Computed values

hybrid DFT (HSE06) gives the point defect Oᵢ⁰ in rhombohedral Sc₆InN₇ (R3̄) (28-atom cell) a calculated width of the largest electronic gap close to E_F of 2.192 eV and a calculated HOMO-LUMO energy gap ΔE_HL of 2.192 eV.

hybrid DFT (HSE06) predicts that the point defect Hf_Ta (next to 7 Mo, 4 Ta and 3 W) in trigonal Ta₄W₂Mo₃ (P3̄m1) (25% Hf) has a D(E) averaged from about 0.4 eV below to about 0.4 eV above E_F of 0.641 states/eV per atom.